Computed values

CdHg2S4Zn (Cm, #8), -0.5% uniaxial strain along [100]; PET-OMat-S (machine-learned potential); min. optical phonon freq. at Γ (imag. as negative): 24.01 cm⁻¹
A15 trimolybdenum silicide, on the lattice of Ti3Si; GGA-PBEsol; min. optical phonon freq. at Γ (imag. as negative): 134.9 cm⁻¹
AlF6Sr (Fm-3m, #225), +3.6% biaxial strain in the (001) plane, other dimensions held; PET-MAD-S 1.6 (machine-learned potential); min. optical phonon freq. at Γ (imag. as negative): 28.18 cm⁻¹
Al2Ga2P3Sb (C2, #5), on the lattice of Ga2Al2As3Sb; r²SCAN; min. optical phonon freq. at Γ (imag. as negative): 101.4 cm⁻¹
Nb2V3Fe (R-3m), +3% biaxial strain in the (0001) plane; SevenNet-l3i5 (machine-learned potential); min. optical phonon freq. at Γ (imag. as negative): 107.9 cm⁻¹
CuHg2InSe4 (I-4, #82); DFT-LDA; min. optical phonon freq. at Γ (imag. as negative): 30.67 cm⁻¹
Hg3S2Te2Zn (Pmm2, #25), +1.2% biaxial strain in the (001) plane; Stillinger-Weber (force field); min. optical phonon freq. at Γ (imag. as negative): 41.17 cm⁻¹
1T-tin diselenide; rVV10 (remark: doubtful: it relaxed to a cell whose proportions differ from the given one's by over 8%); min. optical phonon freq. at Γ (imag. as negative): 117.2 cm⁻¹
COZr2 (P4mm, #99); GGA-PBEsol; min. optical phonon freq. at Γ (imag. as negative): 68.63 cm⁻¹
SiTa (Pnma, #62), -1% uniaxial strain along [001]; SevenNet-0 (machine-learned potential); min. optical phonon freq. at Γ (imag. as negative): 47.82 cm⁻¹
GeHfPd (F-43m, #216); PET-OMat-S (machine-learned potential); min. optical phonon freq. at Γ (imag. as negative): 159.3 cm⁻¹; direction-averaged lattice contribution to the thermal conductivity at 300 K: 14.27 W/mK; mean κ_lat of the monoisotopic crystal at T = 300 K: 14.66 W/mK
HfTi4S10 (C2/m), -0.8% biaxial strain in the (001) plane; rVV10; min. optical phonon freq. at Γ (imag. as negative): -68.81 cm⁻¹
Ta3NbV2C6 (P4mm); PET-OMat-S (machine-learned potential); min. optical phonon freq. at Γ (imag. as negative): 85.94 cm⁻¹
As9LiNa2 (C2/m, #12); PET-OMat-S (machine-learned potential); min. optical phonon freq. at Γ (imag. as negative): -64.20 cm⁻¹
CaCuNiSi2 (I-4m2, #119); r²SCAN; min. optical phonon freq. at Γ (imag. as negative): 119.7 cm⁻¹
CuRh3 (P4/mmm, #123); GGA-PBEsol; min. optical phonon freq. at Γ (imag. as negative): 135.3 cm⁻¹; phonon-induced electrical resistivity parallel to the basal plane at 300 K: 5.568 uOhm cm; phonon-limited electrical resistivity ρc at 300 K: 6.972 uOhm cm; λe-ph: 0.208; electronic mean free path at T = 300 K: 11.14 nm
NiTi3 (Pm-3n, #223); HISS; min. optical phonon freq. at Γ (imag. as negative): -168.6 cm⁻¹
LuZnPO (R-3m); MACE-MPA-0+D3(BJ) (machine-learned potential); min. optical phonon freq. at Γ (imag. as negative): 76.64 cm⁻¹
Cd2Pb2S5Sn (R3m, #160), on the lattice of Mg2Pb2SnS5; PET-OMat-S+D3(BJ) (machine-learned potential); min. optical phonon freq. at Γ (imag. as negative): 40.55 cm⁻¹
La4Mg3Ga (R-3m); PET-OMAD-S (machine-learned potential); min. optical phonon freq. at Γ (imag. as negative): 50.00 cm⁻¹
ordered Ba0.5Ca0.5O (P4/mmm, #123); PET-OMat-S (machine-learned potential); min. optical phonon freq. at Γ (imag. as negative): -205.7 cm⁻¹
FRb3Te (Pm-3m, #221), +3% biaxial strain in the (001) plane, other dimensions held; PET-OMAD-S (machine-learned potential); min. optical phonon freq. at Γ (imag. as negative): 42.25 cm⁻¹
AlCu3Sr2 (Cm, #8); GGA-PBEsol; min. optical phonon freq. at Γ (imag. as negative): 57.23 cm⁻¹; λe-ph: 0.420; electronic mean free path at T = 300 K: 4.709 nm
fluorite-type strontium chloride; PET-OMAD-S+D3(BJ) (machine-learned potential); min. optical phonon freq. at Γ (imag. as negative): 153.0 cm⁻¹
CoFe2Ir6Zr3 (C2/m, #12); GGA-PBEsol; min. optical phonon freq. at Γ (imag. as negative): 82.98 cm⁻¹
silver aluminum sulfide (P3m1, #156), +1% biaxial strain in the (10-10) plane, other dimensions held; GGA-PBEsol; min. optical phonon freq. at Γ (imag. as negative): 39.05 cm⁻¹
Sc2PBi (P63/mmc), +1.5% biaxial strain in the (11-20) plane, other dimensions held; HSE; min. optical phonon freq. at Γ (imag. as negative): 56.77 cm⁻¹
NbPt2 (Immm, #71), +3% shear strain between [100] and [001]; GGA-PBEsol; min. optical phonon freq. at Γ (imag. as negative): 106.6 cm⁻¹
Cs2O2Zn (I4/mmm, #139); GGA-PBEsol; min. optical phonon freq. at Γ (imag. as negative): 48.49 cm⁻¹; direction-averaged optical dielectric constant: 3.214; direction-averaged lattice contribution to the thermal conductivity at 300 K: 0.982 W/mK; κL (⊥ c, 300 K): 0.912 W/mK; lattice thermal conductivity κL along c at 300 K: 1.123 W/mK; mean κ_lat of the monoisotopic crystal at T = 300 K: 0.983 W/mK
strontium gallate (P21, #4); r²SCAN+D3(BJ); min. optical phonon freq. at Γ (imag. as negative): 68.20 cm⁻¹; direction-averaged optical dielectric constant: 3.181; polarization-averaged long-wavelength refractive index: 1.783
Sr2N2Cl (C2/c), -3% biaxial strain in the (001) plane; MACE-MPA-0 (machine-learned potential); min. optical phonon freq. at Γ (imag. as negative): 83.13 cm⁻¹
BaMgNa2 (Fm-3m, #225); GGA-PBEsol; min. optical phonon freq. at Γ (imag. as negative): 93.04 cm⁻¹